Calculated properties

crystal & space group & case & functional & remark & valence band maximum below the vacuum level [eV] \\
\hline
C12H6Br2Cu2FeN8 & C2/c, #15 & (001) facet, outermost layer H, subsurface H, from the bulk band edges & HSE06 & - & 5.31 \\
ZnGa2GeN4 & I-42m, #121 & (101) facet, outermost layer a half layer of Zn, subsurface N, from the bulk band edges & HSE06 & - & 6.34 \\
ordered AlSb0.75As0.25 & P-43m, #215 & (210) facet, outermost layer Al, subsurface 2 Sb, from the bulk band edges & HSE06 & - & 5.11 \\
Y2MgVO6 & P21/c, #14 & (001) facet, outermost layer 1.5 O (out of 2 O), subsurface MgV, from the bulk band edges & r²SCAN+U & - & 4.75 \\
lithium triniobate (LiNb3O8) & P21/c, #14 & (001) facet, outermost layer O, subsurface O, from the bulk band edges & r2SCAN & - & 8.99 \\
Na3OCl & Pm-3m, #221 & (210) facet, outermost layer NaCl, subsurface Na2O, from the bulk band edges & HSE06 & - & 5.20 \\
ordered CuIn0.5Ga0.5O2 & P-3m1, #164 & (10-11) facet, outermost layer a half layer of In, subsurface O, from the bulk band edges & r2SCAN & - & 5.01 \\
Cu(IO3)2 & P21/m & (103) surface, ending in I over IO3 (out of Cu2I2O6), 2 O, I, O (out of 3 O), Cu2IO3 (out of Cu2I2O6), 2 O, O and I, from the bulk band edges & HSE06 & - & 5.82 \\
Ba2RuH6 & Fm-3m, #225 & (110) facet, outermost layer 2 H, subsurface Ba2RuH2, from the bulk band edges & r2SCAN & - & 3.80 \\
Ca3WO6 & P21/c & (10-1) surface, ending in O over O, O and Ca, from the bulk band edges & HSE06 & - & 7.28 \\
zirconium triselenide (ZrSe3) & Cmcm, #63 & (110) facet, outermost layer Se, subsurface Se and Zr, from the bulk band edges & r²SCAN+rVV10 & - & 5.23 \\
Ba2LaAg5S6 & C2/m, #12 & (010) facet, outermost layer Ba2LaAg5S6, subsurface Ba2LaAg5S6, from the bulk band edges & HSE06 & - & 4.99 \\
SnPO3F & P21/c & (121) surface, ending in 2 O over O, from the bulk band edges & HSE06 & - & 7.09 \\
Sr2MgBiSb & Cmc21, #36 & (010) facet, outermost layer Sr, subsurface Sb, from the bulk band edges & HSE06 & - & 3.32 \\
Ba3MgPtO6 & R-3c & (11-20) surface, ending in 2 Ba over 2 O, from the bulk band edges & r2SCAN & - & 2.88 \\
AgCuInGaTe4 & I-4, #82 & (001) facet, outermost layer a half layer of CuIn, subsurface 2 Te, from the bulk band edges & r²SCAN+rVV10 & - & 4.74 \\
half-Heusler YPdBi & F-43m & (111) surface, ending in Y over Pd, from the bulk band edges & r2SCAN & - & 2.99 \\
Sn2H3CPO3Cl2 & P-1, #2 & (001) facet, outermost layer Cl, subsurface Sn, from the bulk band edges & r²SCAN+rVV10 & - & 7.35 \\
C5H10ErNO8 & P21 & (001) surface, ending in HO (out of CHO) over H, C (out of CHO) and H, from the bulk band edges & HSE06 & 4f levels left out & 7.81 \\
GaP2O6F & C2/c, #15 & (110) facet, outermost layer O, subsurface PO, from the bulk band edges & HSE06 & - & 11.48 \\
Y2MgSe4 spinel & - & (110) facet, outermost layer a half layer of YSe2, subsurface YMgSe2, from the bulk band edges & HSE06 & - & 6.48 \\
AgSb2F12 & P-1 & (001) surface, ending in F over F and SbF, from the bulk band edges & r²SCAN+rVV10 & The electron affinity lies outside the usual range, so it may be wrong & 10.31 \\
beryllium selenide (BeSe) & P42/mnm, #136 & (001) facet, outermost layer BeSe, subsurface BeSe, from the bulk band edges & r2SCAN & - & 6.02 \\
ordered ZnSe0.5S0.5 & P-4m2, #115 & (100) facet, outermost layer ZnS, subsurface ZnSe, from the bulk band edges & HSE06 & - & 6.36 \\
Y4Hf3O12 & P-1, #2 & (001) facet, outermost layer 2 O, subsurface Hf, from the bulk band edges & HSE06 & - & 7.80 \\
DyNiBi & F-43m, #216 & (110) facet, outermost layer DyNiBi, subsurface DyNiBi, from the bulk band edges & HSE06 & 4f levels left out & 3.60 \\
ordered AgGaTe1.5Se0.5 & C2, #5 & (110) facet, outermost layer Ag, subsurface Te, from the bulk band edges & HSE06 & - & 5.43 \\
CuAs2O6 & C2/c, #15 & (110) facet, outermost layer O (out of AsO), subsurface As (out of AsO) and 2 O, from the bulk band edges & HSE06 & - & 9.91 \\
chalcopyrite zinc tin nitride & - & (110) facet, outermost layer ZnSnN2, subsurface ZnSnN2, from the bulk band edges & HSE06 & - & 6.09 \\
CuPO3F & P-1 & (010) surface, ending in half a plane of O over CuO, F, P, O, half a plane of O and F, from the bulk band edges & r2SCAN & - & 7.29 \\
La3SbO7 & Cmcm & (001) surface, ending in La2O3 over 2 O, from the bulk band edges & HSE06 & - & 4.91 \\
Sr2ZnWO6 & I4/m & (112) surface, ending in 2 O over O, from the bulk band edges & HSE06 & - & 7.42 \\